Simulation summary

InSbNP (P3m1), -1% biaxial strain in the (0001) plane
functional: PBE+D3(BJ)
a-axis lattice constant: 3.587 Å
c lattice constant: 7.960 Å
density ρ: 5.271 g cm⁻³
mean nearest-neighbour distance: 2.325 Å
d$_{min}$(P–first shell): 2.554 Å
distance from P to its farthest first-shell neighbor: 2.554 Å

orthorhombic ordered In$_{0.5}$Al$_{0.5}$P$_{0.5}$As$_{0.5}$ (Pmm2, orthorhombic), at a pressure of 0.5 GPa
functional: PBE+D3(BJ)
computed minimum vertical band gap: 1.107 eV